Computed values

We ran r²SCAN+D4 on Sb substituting for P in Al7PAs6 (Cm) (1 in 5) and found that its substitution energy is 1.21 eV.